First-principles data

When manganous sulfide in R-3m is calculated with r2SCAN+rVV10, the energy advantage of parallel spin alignment over the best alternative arrangement is -281 meV per magnetic atom.

We ran the RPA on the volume (on r2SCAN's orbitals) on Mg5Fe3H20 in I-4 and found that its V0 (RPA) is 6.96 Å3/atom.

When AgCd2AlS4 in Cmmm is calculated with r2SCAN+rVV10, the B0 is 87 GPa.

When lithium superoxide in R-3m is calculated with r2SCAN (remark: the magnetic order is undecided), the maximum magnetic moment on an individual atom is 0.33 Bohr magnetons, the magnetization is 0.00 T, the absolute spin polarisation at the Fermi level is 0.00 % and the energy advantage of parallel spin alignment over the best alternative arrangement is -2 meV per magnetic atom.

When HoCr2O5 in Cmcm is calculated with r2SCAN+U, the V/N is 12 Å3/atom.

Experimentally, CsAu (CsCl type, Pm-3m) has a density of 7.065 g/cm³. We ran r2SCAN on caesium auride in F-43m and found that its density is 4.08 g/cc, its energy relative to the most stable decomposition products is 204 meV atom⁻¹ and its cohesive energy (E_coh) is 2.21 eV per atom.

We ran r2SCAN on Mn3AlC2 in P6_3/mmc and found that its shear modulus of elasticity is 118 GPa and its elastic modulus (E) is 289 GPa.

We ran r2SCAN on Rb3Ba7Ni5Ir5O30 in R3m and found that its V/N is 13 Å3/atom.